{"compound": "ZnSnO3 (zinc tin trioxide)", "space_group": "P2/c, no. 13", "system": "biaxial ε_∥ = -1%, (001) plane", "method": "DFT-PBE", "energy relative to the unstrained cell [meV/atom]": 1.781, "mean in-plane stress, positive in tension [GPa]": -2.501}
{"compound": "TaN (tantalum(III) nitride)", "space_group": "P-62m, no. 189", "system": "biaxially strained by +1.5% in the (10-10) plane, cell otherwise fixed", "method": "PET-OMat-S (machine-learned potential)", "energy relative to the unstrained cell [meV/atom]": 11.90, "mean in-plane stress, positive in tension [GPa]": 10.58}
{"compound": "Hf3AuZn2", "space_group": "P-3m1", "system": "+3% uniaxial strain along [0001], other dimensions held", "method": "PET-MAD-S 1.6 (machine-learned potential)", "energy relative to the unstrained cell [meV/atom]": 7.970, "uniaxial stress, positive in tension [GPa]": 4.451}
{"compound": "Cu2PbGeS4", "space_group": "I-4, no. 82", "system": "biaxial ε_∥ = +2.4%, (001) plane", "method": "PET-MAD-S 1.6 (machine-learned potential)", "energy relative to the unstrained cell [meV/atom]": 3.196, "mean in-plane stress, positive in tension [GPa]": 0.973}